Computed values

Calculations on MgCe₂Cu₂ (No. 127) with DFT (r2SCAN) yield a DOS near EF (about ±0.2 eV) of 1.226 states/eV per atom, a spin polarisation of the electronic states near the Fermi level of 32.87 % and a maximum site-projected spin moment of 0.954 μ_B.